Simulation summary

Calculations on a Pca2_1 HfO2 (011) slab in vacuum (8 cation layers) (polar axis c, with 1 × (O²⁻ added on the positive face and O²⁻ taken off on the negative face) per 37 Å² cell) with HSE06 on r2SCAN+rVV10 geometries (remark: not checked against measurements) yield a parent bulk phase energy with the monoclinic (P21/c) bulk set to zero of 72.4 meV per cation.
With r2SCAN+rVV10, we obtain for a Pca2_1 ZrO2 (011) slab in vacuum (8 cation layers) (bulk P ∥ c, 1×2 cell, 3 × [F⁻(ads) on the +P face, substitutional F_O on the −P face] per 76 Å² cell) (remark: not checked against measurements) a parent bulk phase energy with the monoclinic (P21/c) bulk set to zero of 34.8 meV per cation.
Calculations on a Pca2_1 Hf0.5Zr0.5O2 (011) slab in vacuum (12 cation layers) (bulk P_s along c, interleaved Hf and Zr atomic layers, nothing adsorbed, faces named from the direction of P_s as cut) with one-shot HSE06 on r2SCAN+rVV10 orbitals and geometries (remark: not checked against measurements) yield a parent bulk phase energy with the monoclinic (P21/c) bulk set to zero of 66.1 meV per cation.